DFT results

With r2SCAN, we obtain for orthorhombic PdInSn (Fmmm, no. 69) an energy of formation of -0.4 eV per atom.

With r²SCAN+rVV10, we obtain for C3H6Cl4N3O2P3 (Cmc21) an energy of formation of -0.6 eV per atom.

Calculations on tetragonal CsIn4Br5 (I4/mmm, no. 139) with r²SCAN+rVV10 yield an energy of formation of -0.9 eV per atom.

Calculations on monoclinic Cs3RbRh2O6 (C2/m, no. 12) with r²SCAN+rVV10 yield an energy of formation of -1.2 eV per atom.

Calculations on monoclinic Sc4CBr5 (C2/m, no. 12) with r²SCAN+rVV10 yield an energy of formation of -1.6 eV per atom.

With r2SCAN, we obtain for orthorhombic CoIr2 (Cmcm, no. 63) an energy of formation of 0.0 eV per atom.

Calculations on MgNi6Al5 (Immm) with r2SCAN yield an energy of formation of -0.6 eV per atom.

With r²SCAN+rVV10, we obtain for triclinic C18H20CuN6O10 (P-1, no. 2) an energy of formation of -0.4 eV per atom.

Calculations on tetragonal CaTiIr2Al (I-4m2, no. 119) with r2SCAN yield an energy of formation of -0.8 eV per atom.

With r2SCAN, we obtain for cubic ZrNiZnAl (F-43m, no. 216) an energy of formation of -0.5 eV per atom.

With r2SCAN, we obtain for rhombohedral Sr3Pd2Ag7 (R-3m, no. 166) an energy of formation of -0.3 eV per atom.

With r²SCAN+rVV10, we obtain for rhombohedral K3Pu3SnS8 (R-3m, no. 166) an energy of formation of -1.7 eV per atom.

With r²SCAN+rVV10, we obtain for triclinic C16H13ClO2 (P1, no. 1) an energy of formation of -0.1 eV per atom.

With r2SCAN, we obtain for orthorhombic FeRu5Ga6 (Immm, no. 71) an energy of formation of -0.3 eV per atom.

With r2SCAN, we obtain for monoclinic Zr2Cr3Si4 (P21/c, no. 14) an energy of formation of -0.6 eV per atom.

Calculations on orthorhombic Y2Ru2Zn (Immm, no. 71) with r2SCAN yield an energy of formation of -0.4 eV per atom.